r2SCAN predicts that an O vacancy with added 2 F near the interface of amorphous HfO2 on amorphous In2O3 (2.0 Å into the amorphous HfO2 from interface 1) (remark: one site in one model; a lower structure may be missing; not checked against measurements) has a binding energy (positive if bound) relative to 2 separate atoms of interstitial F 5.1 Å into the amorphous HfO$_2$, Fermi level at the VBM of amorphous In$_2$O$_3$ of 3.54 eV, a binding energy (positive if bound) relative to 2 separate atoms of interstitial F 5.1 Å into the amorphous HfO$_2$, Fermi level at mid-gap of amorphous In$_2$O$_3$ of 3.28 eV and an energy gained by binding 2 separate interstitial F atoms from 5.1 Å into a-HfO$_2$ (positive if bound), E$_F$ at the bottom of the a-In$_2$O$_3$ conduction band of 3.28 eV.